1. amorphous InGaO_x (In/Ga = 3/1), 54 In atoms, quenched sample no. 7, free of defects: DFT-r2SCAN (remark: not checked against measurements; a learned potential made the glass) In 1s XPS binding energy shift from the all-In average (initial-state approximation, mean of the 3 sites coordinated to 4 O) 0.28 eV, In 1s XPS binding energy shift from the all-In average (initial-state approximation, mean of the 16 sites coordinated to 5 O) 0.02 eV, In 1s XPS binding energy shift from the all-In average (initial-state approximation, mean of the 32 sites coordinated to 6 O) -0.06 eV, In 1s XPS binding energy shift from the all-In average (initial-state approximation, mean of the 3 sites coordinated to 7 O) 0.20 eV
2. amorphous phase of In-Ga-Zn-O with 3:2:1 cation stoichiometry, 36 In atoms, quenched sample no. 5, free of defects: DFT-r2SCAN (remark: not checked against measurements; a learned potential made the glass) In 1s XPS binding energy shift from the all-In average (initial-state approximation, mean of the 3 sites coordinated to 4 O) 0.32 eV, In 1s XPS binding energy shift from the all-In average (initial-state approximation, mean of the 7 sites coordinated to 5 O) 0.10 eV, In 1s XPS binding energy shift from the all-In average (initial-state approximation, mean of the 26 sites coordinated to 6 O) -0.06 eV